Calculations on a 2D sheet of ZrNCl (strained +2.4% along both in-plane axes) with revPBE yield an ionization potential of 6.5 eV.
With PBEsol, we obtain for a 2D sheet of W₂MoS₆ an ionization potential of 5.8 eV.
Calculations on a 2D sheet of Hf₂TiS₅Se (in the Hf₂ZrS₅Se lattice) with PBE yield an ionization potential of 6.1 eV.
Calculations on a 2D sheet of SnSe with PBEsol yield an ionization potential of 4.2 eV.
With PBE, we obtain for a 2D sheet of WSSe (strained +1% along both in-plane axes) (remark: doubtful) an ionization potential of 5.8 eV.
Calculations on a sheet of Sb2Te3 with r2SCAN yield an ionization potential of 5.1 eV.
With PBE, we obtain for a 2D sheet of MgO an ionization potential of 4.9 eV.
Calculations on a 2D sheet of WSeTe (strained +2.4% along both in-plane axes) with PBEsol (remark: doubtful) yield an ionization potential of 5.4 eV.
Calculations on a sheet of Ge2SSe (-2.4% biaxial strain in its plane) with LDA (remark: doubtful) yield an ionization potential of 4.6 eV.
With PBE, we obtain for a 2D sheet of SnBiSbTe₄ an ionization potential of 5.1 eV.
Calculations on a 2D sheet of ordered Sn₀.₅Ge₀.₅O (uniaxial ε = +2.4% along the shortest lattice translation) with WC yield an ionization potential of 5.3 eV.
With PBEsol, we obtain for a 2D sheet of AlCl₃ (strained -1% along both in-plane axes) an ionization potential of 7.8 eV.
Calculations on a sheet of Al4Se3S with PBEsol yield an ionization potential of 6.0 eV.
Calculations on a sheet of GeSb2Te4 with rev-vdW-DF2 (remark: doubtful) yield an ionization potential of 5.3 eV.
With rSCAN, we obtain for a 2D sheet of MoO₃ an ionization potential of 8.9 eV.
Calculations on a sheet of SnO with MS2 yield an ionization potential of 5.8 eV.
With PBE+D3(BJ), we obtain for a sheet of BiSb3S6 (+1.6% biaxial strain in its plane) an ionization potential of 5.9 eV.
Calculations on a sheet of InS (+1.6% uniaxial strain in its plane, at right angles to a shortest lattice vector) with PBEsol+D3(BJ) yield an ionization potential of 6.2 eV.
Calculations on a 2D sheet of GeSe (uniaxial ε = +3% along the shortest lattice translation) with PBEsol yield an ionization potential of 4.4 eV.
With PBE0@PBE, we obtain for a 2D sheet of ZrSn₃S₈ (uniaxial ΔL/L0 = +1.5% along the in-plane direction orthogonal to a shortest lattice vector) an ionization potential of 7.6 eV.
Calculations on a sheet of SnGeBi4S8 with HSE06 yield an ionization potential of 6.1 eV.
With r2SCAN, we obtain for a 2D sheet of GeS an ionization potential of 5.3 eV.
Calculations on a 2D sheet of MoTe₂ with PBE yield an ionization potential of 4.9 eV.
With HSE06@PBE, we obtain for a 2D sheet of PdTe₂ (strained -2% along both in-plane axes) an ionization potential of 5.5 eV.
Calculations on a sheet of Sb with LDA yield an ionization potential of 5.1 eV.
With PBEsol, we obtain for a sheet of V2MoO8 (-0.5% uniaxial strain along a shortest lattice vector) (remark: doubtful) an ionization potential of 8.3 eV.
Calculations on a 2D sheet of VSeTe (in the MoSeTe lattice) with PBE (remark: doubtful) yield an ionization potential of 4.9 eV.
Calculations on a 2D sheet of ordered BiSbSe₀.₅Te₂.₅ (+3% uniaxial strain along the shortest lattice vector, other dimensions fixed) with RPBE yield an ionization potential of 5.2 eV.
Calculations on a 2D sheet of AlN with PBEsol yield an ionization potential of 5.4 eV.
Calculations on a sheet of MoS2 (+0.75% uniaxial strain along a shortest lattice vector) with HSE06 yield an ionization potential of 6.3 eV.
With PBE+D4, we obtain for a sheet of InGaSSe an ionization potential of 5.9 eV.
With PBE, we obtain for a 2D sheet of ordered Hf₀.₅Zr₀.₅S₂ (strained +2% along both in-plane axes) an ionization potential of 6.4 eV.